Within vdW-DF-cx, BaCdSn (No. 186) is found to have an enthalpy of formation of -0.61 eV per atom.